| Compound | System | Functional | Remark | Result |
|---|---|---|---|---|
| a-In–Ga–Zn–O with cation ratio In:Ga:Zn = 1:3:6 | O atom (bonded to 1 In and 3 Zn; 3.42 Å from the defect) at an O vacancy (charge +2; the missing O was bonded to 1 Ga and 3 Zn; nearest metals Ga at 2.1 Å, Zn at 2.4 Å, Zn at 2.4 Å, Zn at 2.6 Å and Zn at 2.9 Å) | DFT (r2SCAN) | not checked against measurements; a learned potential made the glass; includes a lasting rearrangement of the glass; without the cell's charged background, about 0.2 eV higher per unit of positive charge; with the core hole its sign may differ | O 1s BE shift (initial state only) vs. mean O BE of the defect-free film 0.32 eV; defect-induced initial-state shift in the O 1s binding energy of the same atom 1.00 eV |
| [Fe(C$_{2}$O$_{4}$)(H$_{2}$O)$_{4}$] species in an aqueous medium | octahedral, quintet, ligand bound by 2 carboxyl O; ligand, in any protonation state: oxalate | ωB97M-V/SMD//B3LYP-D4 with 12 explicit outer waters | - | total intrinsic atomic orbital (IAO) charge on the outer waters 0.10 e |